Calculated properties

Formula; Space group; System; Functional; Result; observed
HfNbRuNi; P4mm, No. 99; -; DFT (PBEsol); "ρ 11.67 g cm⁻³; nearest-neighbor distance averaged over all atoms 2.692 Å; unit cell dimension a 3.115 Å; c-axis lattice parameter 6.325 Å; ⟨d_NN⟩ (Nb site, 8-fold coordination) 2.695 Å"; -
Nb₇Pt; I4/mmm, No. 139; -; r2SCAN meta-GGA; "ρ 10.01 g cm⁻³; nearest-neighbor distance averaged over all atoms 2.812 Å; unit cell dimension a 4.619 Å; c-axis lattice parameter 13.14 Å; mean first-shell distance ⟨R⟩ for the Nb site 2.986 Å"; -
Zr₂Rh₄FeNi; Cmmm, No. 65; -; r2SCAN meta-GGA; "ρ 9.847 g cm⁻³; nearest-neighbor distance averaged over all atoms 2.658 Å; unit cell dimension a 7.137 Å; cell length b 8.199 Å; c-axis lattice parameter 4.084 Å; ⟨d_NN⟩ (Fe site, 12-fold coordination) 2.789 Å"; -
ZrNb3CrN5; Imm2; -; r2SCAN meta-GGA; "ρ 7.634 g cm⁻³; nearest-neighbor distance averaged over all atoms 2.168 Å; unit cell dimension a 3.107 Å; cell length b 4.411 Å; c-axis lattice parameter 15.62 Å; ⟨d_NN⟩ (Zr site, 6-fold coordination) 2.230 Å"; -
Mo₂Si₃; P4̄c2, No. 116; -; r2SCAN meta-GGA; "ρ 5.964 g cm⁻³; nearest-neighbor distance averaged over all atoms 2.450 Å; unit cell dimension a 5.758 Å; c-axis lattice parameter 9.276 Å; mean first-shell distance ⟨R⟩ for the Mo site 2.589 Å"; -
rocksalt cadmium monoxide; -; (001)-plane biaxial strain: -0.8%; r2SCAN meta-GGA; "ρ 8.153 g cm⁻³; nearest-neighbor distance averaged over all atoms 2.343 Å; minimum distance from O to its nearest neighbors 2.343 Å; maximum distance from O to its first-shell neighbors 2.382 Å; strain perpendicular to the (001) plane 0.819 %"; unstrained CdO (rock salt, Fm-3m): density 8.2386 g/cm³ (300 K, X-ray density)
tantalum(IV) oxide; P2₁/c, No. 14; -; r2SCAN meta-GGA; "ρ 10.11 g cm⁻³; nearest-neighbor distance averaged over all atoms 1.970 Å; unit cell dimension a 5.685 Å; cell length b 4.852 Å; c-axis lattice parameter 5.689 Å; cell angle beta (conventional cell) 116.9 °"; TaO2 (tetragonal, P42/mnm): density 10 g/cm³ (298 K)
La₃S₄; R3̄m, No. 166; -; r²SCAN+rVV10; "ρ 4.569 g cm⁻³; nearest-neighbor distance averaged over all atoms 2.844 Å; unit cell dimension a 4.261 Å; c-axis lattice parameter 37.79 Å; mean first-shell distance ⟨R⟩ for the S site 2.937 Å"; La3S4 (I-43d): density 5.44 g/cm³ (x-ray)
TaRuCu₂; Pmmn, No. 59; -; r2SCAN meta-GGA; "ρ 12.45 g cm⁻³; nearest-neighbor distance averaged over all atoms 2.549 Å; unit cell dimension a 4.411 Å; cell length b 5.124 Å; c-axis lattice parameter 4.829 Å; ⟨d_NN⟩ (Ru site, 12-fold coordination) 2.688 Å"; -
corrosive sublimate; P3̄m1, No. 164; -; HSE06+D3; "ρ 5.695 g cm⁻³; nearest-neighbor distance averaged over all atoms 2.688 Å; unit cell dimension a 3.940 Å; c-axis lattice parameter 5.887 Å; min. NN distance for Hg 2.688 Å"; HgCl2 (Pnma): density 5.4 g/cm³ (298 K)
Nb₂Ge₃; C2/m, No. 12; -; r2SCAN meta-GGA; "ρ 8.069 g cm⁻³; nearest-neighbor distance averaged over all atoms 2.656 Å; unit cell dimension a 9.338 Å; cell length b 3.640 Å; c-axis lattice parameter 6.506 Å; cell angle beta (conventional cell) 131.3 °"; -
Ca₄Hf₃RuO₁₂; P4/mmm, No. 123; -; r2SCAN meta-GGA; "ρ 6.277 g cm⁻³; nearest-neighbor distance averaged over all atoms 2.163 Å; unit cell dimension a 4.031 Å; c-axis lattice parameter 16.10 Å; ⟨d_NN⟩ (Ca site, 12-fold coordination) 2.849 Å"; -